[HISS] monoclinic hafnium(IV) oxide, interstitial hydrogen paired with a lanthanum dopant on a hafnium site, total spin moment of 1 μB in the -1 charge state and 0 μB in the -2 charge state, with a metastable structure in the -1 charge state (remark: one charge is never the lowest (negative U); the host also self-traps holes; such barriers missed their lab check, and real ones can be far lower): ΔE_b for h⁺ capture (Marcus), initial charge state -2 = 0.16 eV
[DD-r2SCAN] elemental silicon (Si), germanium–vacancy pair, net spin moment: 1 μB for charge +1, 0 μB for charge 0 (remark: the spin is unsure; a lower electronic state was found; the carrier changes its orbital on the way; from an extrapolated curve; such barriers missed their lab check, and real ones can be far lower): Marcus electron-capture barrier, q = +1 = 0.16 eV, classical hole capture barrier at charge 0 from the configuration coordinate diagram = 0.01 eV, ΔE_b for h⁺ capture (Marcus), initial charge state 0 = 0.01 eV
[r2SCAN] gallium mononitride (GaN), manganese dopant on a gallium site, net spin moment: 2 μB for charge +2, 3 μB for charge +1 (remark: such barriers missed their lab check, and real ones can be far lower): Marcus electron-capture barrier, q = +2 = 0.75 eV, classical hole capture barrier at charge +1 from the configuration coordinate diagram = 0.02 eV, ΔE_b for h⁺ capture (Marcus), initial charge state +1 = 0.02 eV
[HISS] β-Si3N4 (P63/m), Os on Si's site, net spin 0 μB at charge -2 and 1 μB at charge -3 (remark: one charge is never the lowest (negative U); the spin is unsure; such barriers missed their lab check, and real ones can be far lower): Marcus electron-capture barrier, q = -2 = 0.14 eV
[r2SCAN] 4H-SiC (P63mc), interstitial Fe, net spin 3 μB at charge +1 and 2 μB at charge 0, in a metastable form at charge 0 (remark: such barriers missed their lab check, and real ones can be far lower): ΔE_b for h⁺ capture (Marcus), initial charge state 0 = 0.63 eV